Calculated properties

crystal  system  method  electron binding energy of occupied level 7, numbered downward from the highest with degenerate levels taken together [eV]
gaseous SiCl(SH)  name: chloro(sulfanyl)silicon  G0W0@ωB97X-D3(BJ)//ωB97X-D3(BJ)  16.7